formula & functional & remark & result \\
\hline
CaTe (100)/CeO$_{2}$ (111) interface & r²SCAN+rVV10 with HSE06 band edges & - & valence band offset E$_{v}$(CaTe) − E$_{v}$(CeO$_{2}$) 2.77 eV; conduction band offset E$_{c}$(CaTe) − E$_{c}$(CeO$_{2}$) 1.31 eV \\
ZrMo$_{2}$ (111)/cubic ZrO$_{2}$ (111) interface & r²SCAN+rVV10 & this method failed a lab check: work of separation & work of separation W$_{sep}$ 2.00 J/m^2 \\
monolayer SrFI stacked on monolayer MoTe$_{2}$ & r²SCAN+rVV10 with HSE06 band edges & this method failed a lab check: barrier for holes & valence band offset E$_{v}$(MoTe$_{2}$) − E$_{v}$(SrFI) 2.18 eV \\
P-3m1 Cs2PtC2(10-10) on P63/mmc BN(0001) & r²SCAN+rVV10 with HSE06 band edges & - & valence band offset E$_{v}$(Cs$_{2}$PtC$_{2}$) − E$_{v}$(BN) 4.69 eV; conduction band offset E$_{c}$(Cs$_{2}$PtC$_{2}$) − E$_{c}$(BN) 0.685 eV \\